First-principles data

| Formula | Case | Method | Remark | Result |
|---|---|---|---|---|
| Al at the coincidence interface of Cu(111) with Ti-terminated TiN(111) | most stable site, one solute atom per 0.66 nm², matched at 4:3 surface cells, rotated by 30°, TiN strained by -2.4% and -2.4% | DFT (r2SCAN) | an idealized interface, with no sites tried inside the TiN | nearest Cu neighbour distance from the Al solute 2.41 Å; nearest Ti neighbour distance from the Al solute 2.81 Å; q_Bader of the Al solute 1.15 e; local magnetic moment of the Al solute from Hirshfeld analysis 0.00 Bohr magnetons; Voronoi volume V_V of solute Al 12.5 Å^3 |
| Al at the fcc Cu Σ9 (221)[11̄0] symmetric tilt GB | most stable solute configuration, Γ = 1/0.77 atoms/nm² | DFT (r2SCAN) | - | nearest Cu neighbour distance from the Al solute 2.49 Å; q_Bader of the Al solute 1.70 e; Voronoi volume V_V of solute Al 12.4 Å^3 |